Calculated properties

With MACE-MPA-0+D3(BJ) (machine-learned potential), we obtain for Zr$_{2}$SrCaO$_{6}$ (Cmmm, orthorhombic) a volume of 13.8 Å³ per atom.